Computed values

Within revPBE, ordered AlP0.2As0.6Sb0.2 (Cm, No. 8) (remark: doubtful: it includes the strain energy of another functional's geometry) is found to have a ΔEf of -0.43 eV/atom.